Computed values

r2SCAN+U predicts that monoclinic K2Ni2TeO6 (C2/m) has a calculated density of 4.67 g/cm3 and a decomposition energy ΔE_d (compound minus competing phases) of -36 meV/atom.
r2SCAN gives Mg3Au6Zn (P21/m) a calculated density of 12.81 g/cm3, a decomposition energy ΔE_d (compound minus competing phases) of 9 meV/atom, a cohesive energy E_c of 3.16 eV atom⁻¹ and a total density of states (TDOS) at E_F of 0.26 per eV per atom.
r2SCAN gives orthorhombic Rh2Sn (Pnma) a calculated density of 11.42 g/cm3, a decomposition energy ΔE_d (compound minus competing phases) of -12 meV/atom, a cohesive energy E_c of 5.09 eV atom⁻¹ and a total density of states (TDOS) at E_F of 0.55 per eV per atom.
r2SCAN+rVV10 predicts that trigonal Ho3SnSe2 (P-3m1) has a calculated density of 8.50 g/cm3, a decomposition energy ΔE_d (compound minus competing phases) of 65 meV/atom and a total density of states (TDOS) at E_F of 0.35 per eV per atom.
r2SCAN+rVV10 predicts that Cs2Zn3S4 (Ibam) has a calculated density of 4.34 g/cm3, a decomposition energy ΔE_d (compound minus competing phases) of -39 meV/atom and a cohesive energy E_c of 3.28 eV atom⁻¹. Experiment gives Cs2Zn3S4 (Ibam) a density of 4.22 g/cm³ (Cs2Mn3S4 type, directly measured density).
r2SCAN predicts that rhombohedral TaSe (R-3m) has a calculated density of 9.86 g/cm3, a decomposition energy ΔE_d (compound minus competing phases) of 62 meV/atom, a cohesive energy E_c of 5.90 eV atom⁻¹ and a total density of states (TDOS) at E_F of 0.34 per eV per atom.
PBEsol gives CaCrF4 (I4/mcm) a calculated density of 3.62 g/cm3.
r2SCAN+rVV10 gives tetragonal AgMg2AlS4 (I-42m) a calculated density of 2.98 g/cm3, a decomposition energy ΔE_d (compound minus competing phases) of 24 meV/atom and a cohesive energy E_c of 4.13 eV atom⁻¹.
r2SCAN gives cubic Hf2TaN4 (Fd-3m) a calculated density of 11.08 g/cm3, a decomposition energy ΔE_d (compound minus competing phases) of 104 meV/atom, a cohesive energy E_c of 7.27 eV atom⁻¹ and a total density of states (TDOS) at E_F of 0.39 per eV per atom.
r2SCAN gives rhombohedral NaMo6Se8 (R-3) a calculated density of 6.36 g/cm3, a decomposition energy ΔE_d (compound minus competing phases) of 20 meV/atom, a cohesive energy E_c of 4.38 eV atom⁻¹ and a total density of states (TDOS) at E_F of 0.58 per eV per atom.
r2SCAN gives Fe3GaAl (R-3m) a calculated density of 6.43 g/cm3, a decomposition energy ΔE_d (compound minus competing phases) of 110 meV/atom, a cohesive energy E_c of 4.16 eV atom⁻¹ and a total density of states (TDOS) at E_F of 0.47 per eV per atom.
r2SCAN predicts that cubic Ti3AuO (Pm-3m) has a calculated density of 8.51 g/cm3, a decomposition energy ΔE_d (compound minus competing phases) of -37 meV/atom, a cohesive energy E_c of 5.46 eV atom⁻¹ and a total density of states (TDOS) at E_F of 0.65 per eV per atom.
r2SCAN predicts that trigonal SrCd2As2 (P-3m1) has a calculated density of 5.94 g/cm3, a decomposition energy ΔE_d (compound minus competing phases) of -92 meV/atom and a cohesive energy E_c of 2.72 eV atom⁻¹.
HSEsol gives monoclinic Pb11GaSn4Te16 (Cm) a calculated density of 7.84 g/cm3 and a decomposition energy ΔE_d (compound minus competing phases) of 34 meV/atom.
r2SCAN+rVV10 gives orthorhombic Rb4SnO3 (Pbca) a calculated density of 4.44 g/cm3, a decomposition energy ΔE_d (compound minus competing phases) of -24 meV/atom and a cohesive energy E_c of 3.39 eV atom⁻¹.
r2SCAN gives rhombohedral Y4HfN5 (R-3m) a calculated density of 7.22 g/cm3, a decomposition energy ΔE_d (compound minus competing phases) of 18 meV/atom, a cohesive energy E_c of 6.65 eV atom⁻¹ and a total density of states (TDOS) at E_F of 0.14 per eV per atom.